Simulation summary

Compound; Case; Method; Remark; Log10 of the net rate per site in s⁻¹, ignoring competing reactions (150 °C); Log10 of the net rate per site in s⁻¹, ignoring competing reactions (250 °C); Log10 of the net rate per site in s⁻¹, ignoring competing reactions (350 °C)
amorphous SiO2 with 4.1×10¹⁴ OH/cm²; "reaction O-H* + HfCp(NMe2)3 → O-Hf(C5H5)(NMe2)2* + HNMe2 (HfCp(NMe2)3 = (cyclopentadienyl)tris(dimethylamido)hafnium) at a full inhibitor layer of 1,2,4-triazole (bound by triazole + OH* → C2H2N3* + H2O; 3.4 per nm²), less one molecule per cell,, 1.45 nm² supercell, gas pressure 10 Pa"; transition-state theory on HSE06-D3(BJ)//r2SCAN+rVV10; "not checked against measurements; from a constrained structure, not a true saddle; one patch of a glass that a learned potential made; the slab has a lower form; with estimated vibrations"; -1.9; -2.5; -2.9